Ti at the Σ9 (221)[1-10] symmetric tilt grain boundary in fcc Cu, one solute atom per 0.77 nm²; DFT (r2SCAN) (remark: not checked against measurements); ΔE_seg,FS from substitutional bulk Cu, minimum-energy site on either fracture surface, negative if bound -0.27 eV